Crystal, Symmetry, System, Theory, Result
CsCl-type CoGa, -, -, r2SCAN, magnetic moment per atom 0.0 μB per atom
SrBi2O6, "P63/mcm, No. 193", at a temperature of 300 K, r2SCAN, frequency at which the normalised accumulated lattice thermal conductivity for 100 nm crystallites reaches 50% 65 cm-1; frequency at which the normalised accumulated lattice thermal conductivity for 100 nm crystallites reaches 90% 233 cm-1
BaZrF6, "Cmme, No. 67", p-type carriers, HSE06 + spin-orbit coupling, maximum PF/τ at room temperature 13 ×10¹⁰ W/(m K² s); maximum PF/τ at 600 K 21 ×10¹⁰ W/(m K² s); maximum PF/τ at 900 K 21 ×10¹⁰ W/(m K² s)
SrNi(SeO4)2, "R-3, No. 148", -, r²SCAN+U, average self-force constant of Sr 50 N/m; average self-force constant of Ni 186 N/m; average self-force constant of Se 941 N/m; average self-force constant of O 265 N/m